Simulation summary

## SnHgTl2S4 in #121
r²SCAN+rVV10 results
VB1–VB2 splitting: 0.97 eV

## Rb2SHBr in #11
r²SCAN+rVV10 results
VB1–VB2 splitting: 0.02 eV